Simulation summary

A neutral N interstitial defect (N_i) in Ca3LaSn12 in P4/mmm (32-atom supercell, referenced to the pure elements) was studied in r2SCAN+rVV10 (remark: doubtful: it includes the strain energy of another functional's geometry), where its defect formation energy equals 0.74 eV.

Te substituting for Br (Te_Br) (6-fold site) in hexagonal bromide of Millon's base (site fraction 1/8) was studied in DFT-LDA (remark: doubtful: the moment doesn't fit the electron count, so bands are partly filled on this k-mesh), where its net spin moment of the cell equals 0.621 μB and its largest spin moment on one atom equals 0.232 μB.

Within TM, Au substituting for Hf (Au_Hf) (4-fold site) in Hf3Si2 in P4/mbm (site fraction 1/24) is found to have a density of states within about 0.4 eV of the Fermi level of 0.606 states/eV per atom.

A neutral vacancy on the Mg sublattice (V_Mg) (11-fold site) in SrMg6Au4 in P-6m2 (33-atom supercell, referenced to the pure elements) was studied in PBEsol+D3(BJ) (remark: doubtful: it includes the strain energy of another functional's geometry), where its defect formation energy equals 2.01 eV.

Zn substituting for Fe (Zn_Fe) in tau4-FeAl3Si2 in Pbcn (with 25% zinc) was studied in HSE06 hybrid DFT, where its density of states within about 0.4 eV of the Fermi level equals 0.213 states/eV per atom.

Fe substituting for Sn in Ag2CdSnSSe3 in Cm (1 in 4) was studied in r2SCAN+rVV10, where its net spin moment of the cell equals 4.027 μB and its largest spin moment on one atom equals 3.550 μB.

Within HSE12s, ZnGaNO(010) surface in Pmc2_1 (11.2 Å thick film) is found to have an ionization energy of 6.50 eV.

Within r2SCAN meta-GGA, Ge substituting for P (Ge_P) in Al4N3P in P3m1 (site fraction 1/4) is found to have a density of states within about 0.4 eV of the Fermi level of 0.131 states/eV per atom.

LaCoNiP2 in I-4m2 was studied in GGA-PBEsol, where its energy of formation equals -1.05 eV/atom.

Cr23C6 in Fm-3m was studied in vdW-DF3-opt2, where its density of states within about 0.4 eV of the Fermi level equals 0.851 states/eV per atom.

Within r2SCAN meta-GGA, a neutral vacancy on the As sublattice (V_As) (site 4 of 4) in ordered Ga0.5Al0.5P0.25As0.75 in Cm (32-atom supercell, referenced to the pure elements) is found to have a defect formation energy of 4.30 eV.

Within r2SCAN+SOC, SrCu2As2(100) surface in P4/nmm (4.2 Å thick film) is found to have a density of states within about 0.2 eV of the Fermi level of 0.400 states/eV per atom.

Co4Pt6Ni2Cu3Au in P1 was studied in HSE06 hybrid DFT, where its calculated band gap equals 0.00 eV.

Within r2SCAN+rVV10, Hf3Co2Cu3 in P-62m is found to have a density of states within about 0.4 eV of the Fermi level of 0.699 states/eV per atom.

Ge substituting for P (Ge_P) in Sr2CaP2O8 in R-3m (site fraction 1/8) was studied in GGA-PBEsol, where its net spin moment of the cell equals 0.999 μB and its largest spin moment on one atom equals 0.262 μB.

Within GGA-PBEsol, Ag substituting for Mg (Ag_Mg) in BaSr2Mg in C2/m (site fraction 1/8) is found to have a lattice constant a of 8.340 Å, a lattice constant b of 8.347 Å, a lattice constant c of 11.17 Å, a mean distance from the doped site to its 8 nearest neighbours of 3.487 Å and a change in volume per atom of -1.308 %.

Within MACE-MPA-0 (machine-learned potential), Ru2BiO6 in P-31m is found to have a shear modulus (Hill average) of 35.29 GPa, a Young's modulus (Hill average) of 93.95 GPa, an elastic constant C11 of 160.4 GPa, an elastic constant C12 of 87.26 GPa, an elastic constant C13 of 69.25 GPa and an elastic constant C33 of 99.50 GPa.

Within r2SCAN meta-GGA, Ca4RhAu3(10-10) surface in R-3m (5.7 Å thick film) is found to have a mean distance to the nearest neighbour of 2.837 Å, a distance between the film's outermost nuclei of 4.650 Å and a shortest distance between two atoms of 2.631 Å.

Within r2SCAN meta-GGA, Mg3HfTi2Pd6 in Cmmm is found to have a density of states within about 0.4 eV of the Fermi level of 0.746 states/eV per atom and a highest zone-centre vibration of the computed cell of 267.3 cm⁻¹.

WMo2AlN4 in P3m1 was studied in rev-vdW-DF2 (remark: doubtful: it includes the strain energy of another functional's geometry), where its energy of formation equals -0.59 eV/atom.

Within MS-B86bl, MnNiSn(110) surface in F-43m (10.2 Å thick film) (remark: doubtful: it includes the strain energy of another functional's geometry) is found to have a surface energy of 1.27 J/m2.

Within GGA-PBEsol, V2NbMoS8 in Imm2 is found to have a density of states within about 0.4 eV of the Fermi level of 0.463 states/eV per atom, a spin polarisation near the Fermi level of -18.49 % and a largest spin moment on one atom of 1.071 μB.

La substituting for Zr (La_Zr) (site 2 of 2) in ZrSnS3Se in P3m1 (site fraction 1/6) was studied in r2SCAN+D3(BJ) (remark: doubtful), where its net spin moment of the cell equals 0.375 μB and its largest spin moment on one atom equals 0.073 μB.

Within GGA-PBEsol, a neutral vacancy on the F sublattice (V_F) in palladium trifluoride (PdF3) in R-3c (32 atoms/cell) is found to have a density of states within about 0.4 eV of the Fermi level of 0.551 states/eV per atom.

Within GGA-PBEsol, MgSc6Cu5 in Cmmm is found to have an elastic Debye temperature of 350.5 K.

Within HSE06 hybrid DFT, a sheet of W2SeTe3 in P2/m (2 layers) is found to have a calculated band gap of 1.42 eV.

Rb substituting for Ba (Rb_Ba) in cubic double perovskite Ba2CaReO6 (site fraction 1/8) was studied in r2SCAN meta-GGA, where its lattice constant a equals 8.370 Å, its mean distance from the doped site to its 12 nearest neighbours equals 3.028 Å and its change in volume per atom equals 0.092 %.

ordered Ga0.8Al0.2P0.2Sb0.8(11-20) surface in R3m (4.2 Å thick film) was studied in PET-OMAD-S (machine-learned potential), where its surface energy equals 0.46 J/m2.

Co12Cu3Pd in P-6m2 was studied in GGA-PBEsol, where its energy of formation equals 0.06 eV/atom.

Within TASK, Zn substituting for Ag (Zn_Ag) (site 2 of 2) in Ag2PbSnCl6 in R3 (with 25% zinc) (remark: doubtful) is found to have a net spin moment of the cell of 1.012 μB.

ZrTi2Ni9(0001) surface in R-3m (18.7 Å thick film) was studied in HSE12s, where its density of states within about 0.2 eV of the Fermi level equals 0.154 states/eV per atom.

Within HSE06 hybrid DFT, Br substituting for S (Br_S) (next to 3 Cd and 3 Pb) in Pb2CdS3 in P-3m1 (site fraction 1/27) is found to have a calculated widest gap near the Fermi level of 1.270 eV and a calculated gap between filled and empty levels of 0.000 eV.